Calculations on vacant O site near the boundary between non-crystalline HfO2 and non-crystalline InGa3Zn2O8 (a-InGa3Zn2O8 side, 0.7 Å from interface 2, local coordination 1 Ga + 1 Hf + 1 Zn, Fermi level at the valence band maximum of a-InGa3Zn2O8, O2 molecule reference) with HSE06 (remark: one site in one model; not converged with the cell's size; a lower structure may be missing; not checked against measurements) yield a formation energy of the +2 charge state of -1.93 eV.

With LDA, we obtain for ZrO2:Ge (Pca2₁, Ge on 6.25% of cation sites) (biaxially strained (+2%) (111) film, single Zr30Ge2O64 SQS, coherent polarization reversal, O-crossing path through Pbcm (cation planes traversed)) (remark: not checked against measurements; the polar phase is strongly distorted) a polarization switching barrier of 178.3 meV per formula unit, a total energy change on polarization reversal with the dopant configuration frozen of 10.5 meV per formula unit and a half the switched polarization along c of 80.5 μC/cm².

Calculations on a single Ru adatom on a coherently strained Ni bilayer on a substrate of Cu(100) with transition-state theory on RPBE with PBEsol's prefactor (remark: not checked against measurements; the added element's arrangement is assumed; the prefactor is assumed, and may be tenfold off) yield an exchange frequency per pathway with a surface atom at 25 °C of 51 s⁻¹, an exchange frequency per pathway with a surface atom at 100 °C of 7400 s⁻¹, an exchange frequency per pathway with a surface atom at 250 °C of 2.2e+06 s⁻¹ and an exchange frequency per pathway with a surface atom at 400 °C of 5.1e+07 s⁻¹.

With r2SCAN, we obtain for an In atom (bonded to 6 O; 3.78 Å from the defect) at interstitial H (charge -1; as a hydroxyl; nearest metals Zn at 2.5 Å, Zn at 2.6 Å, In at 2.6 Å, In at 2.6 Å and In at 2.8 Å) in amorphous indium zinc oxide with an atomic In:Zn ratio of 2:1 (remark: not checked against measurements; a learned potential made the glass; it may ionize in a larger cell; metals trap two of the electrons, and in HSE06 such forms are almost never as stable as charge +1; includes a lasting rearrangement of the glass; without the cell's charged background, about 0.2 eV higher per unit of positive charge; with the core hole its sign may differ) an initial-state In 1s core-level binding energy shift relative to the In average in the defect-free film of 0.07 eV and an initial-state chemical shift of the In 1s XPS binding energy from the same atom's defect-free value of 0.06 eV.

Calculations on Cl-adsorbed Ag(100) (θ = 0.8 Cl/nm², initially adsorbate-free surface) (1.33 nm^2 surface supercell) with RPBE//r²SCAN+rVV10 (remark: r2SCAN+rVV10 missed its lab check on level shifts) yield an electronic work function of 4.31 eV and a change in surface work function compared with the surface before modification of 0.26 eV.

With harmonic transition-state theory on optB88-vdW//rev-vdW-DF2, we obtain for the reaction Sc(C2H5)Cp2* → ScCp2* + C2H5* on Al/Sc-terminated Al3Sc(111) (remark: the same calculation in rev-vdW-DF2 missed its lab check on barriers; the saddle has no imaginary mode on a rigid slab) a decadic logarithm of the forward rate coefficient in s⁻¹ at 200 °C of 12.4, a decadic logarithm of the forward rate coefficient in s⁻¹ at 300 °C of 12.4, a decadic logarithm of the forward rate coefficient in s⁻¹ at 400 °C of 12.4 and a log10 of the reverse rate constant in s⁻¹ at 300 °C, per site at unit coverages of 8.4.

With ωB97M(2) with measured sublimation enthalpies and rev-vdW-DF2's formation energy of the solid, we obtain for the reaction CoH(PF3)4(g) + 1/3 Si3H8(g) → CoSi(s) + 4 PF3(g) + 11/6 H2(g) (remark: the same calculation in ωB97M-V missed its lab check) a heat of reaction at 298 K (ΔH) of 2.57 eV.

Calculations on the reaction Si-H + HF → Si-F + H2 of one molecule with one Si-H bond in amorphous SiN:H containing 20 at.% hydrogen (modeled as Si44N62H26) (attack at Si with bonds of 1.48 Å to H and 1.69, 1.72 and 1.78 Å to N, leaving H attached to 1 Si, at one 1.48 Å bond selected for a low-energy TS) with r²SCAN on r²SCAN+rVV10 geometries (remark: not checked against measurements; the glass is a bond-switching model) yield a ΔE(free molecule + empty glass → pre-reaction complex) of -0.73 eV.

With r²SCAN+rVV10, we obtain for NMe3 adsorbed on Ir(111), with a quarter layer of O in fcc hollows (2×2) (molecularly adsorbed at 0.98 per nm²) (remark: not checked against measurements) an E_ad (negative values indicate attraction to the surface) of -1.66 eV.

With transition-state theory on rev-vdW-DF2//r²SCAN+rVV10, we obtain for the reaction N-H* + HfCp2Me2 → N-Hf(C5H5)2Me* + CH4 (HfCp2Me2 = bis(cyclopentadienyl)dimethylhafnium) at a full inhibitor layer of butanal (bound by butanal → C4H8O*; 0.9 per nm²) on amorphous Si3N4, surface groups: 4.3 NH2/nm² + 4.3 NH/nm² (1.16 nm² supercell, gas pressure 10 Pa) (remark: not checked against measurements; its edge-sharing tetrahedra may be unusually reactive; one patch of a glass that a learned potential made; the slab has a lower form; with estimated vibrations) a log10 of net reaction events per site per second at 150 °C, disregarding competing reactions of -4.8, a log10 of net reaction events per site per second at 250 °C, disregarding competing reactions of -4.5 and a log10 of net reaction events per site per second at 350 °C, disregarding competing reactions of -4.2.

With HSE06, we obtain for V_O near the interface of m-HfO2 (001) over amorphous SiO2 (interface 1, depth 3.4 Å into a-SiO2, 2 silicon neighbors) (remark: one site in one model; this method missed its lab check) a 29Si isotropic hyperfine interaction at the main spin-bearing atom, charge state +1 of -1108.8 MHz.

With r²SCAN-D4//ωB97X-D3(BJ), we obtain for the gas-phase dissociative electron attachment e⁻ + SiF2Br → SiF2⁻ + Br (remark: not checked against measurements) a thermochemical threshold E_th(0 K) of 1.82 eV.

With r2SCAN, we obtain for an Y-on-Al substitution next to an Al vacancy in wurtzite AlN (space group P63mc) (total spin moment of 1 μB in the -2 charge state and 0 μB in the -3 charge state, with a metastable structure in the -2 charge state) (remark: the carrier changes its orbital on the way; such barriers missed their lab check, and real ones can be far lower) an E_b,n (classical, CC diagram, q = -2 before capture) of 2.44 eV, a Marcus barrier for electron capture in charge state -2 of 1.52 eV and a Marcus barrier for hole capture in charge state -3 of 0.92 eV.

With HSE06, we obtain for an interstitial W atom in monoclinic Al7GaN8 (space group Cm) (ordered compound, μ_i set to the pure elements) (remark: a lower state may be missing; an unsure finite-size correction; a hybrid suits this metal reservoir poorly; not checked against measurements) a formation energy (charge +5, Fermi level at VBM) of 1.24 eV.

With r2SCAN, we obtain for solute Mn atoms in tetragonal Ti2N (space group P42/mnm) (chemical-potential range limited by precipitation of the pure elements or by vacancies forming spontaneously, without other compounds as competing phases) (remark: not checked against measurements) a Q_int (equilibrium, Ti-rich, from the most stable site) of 2.74 eV and a Q_int (equilibrium, N-rich, from the most stable site) of 4.95 eV.

Calculations on a Cd-on-Al substitution in α-Al2O3 (most favourable atomic arrangement for each defect charge) with r2SCAN (remark: the supercell may bias an open shell's anisotropy; not checked against measurements) yield a minimum principal component of the elastic dipole tensor for q = 0 (positive = expansive) of 14.5 eV, a second-largest principal component of the elastic dipole tensor for charge state 0 (positive if the defect expands the lattice) of 18.2 eV and a highest principal component of the elastic dipole tensor, P_max (charge state 0, positive for expansion of the host) of 20.9 eV.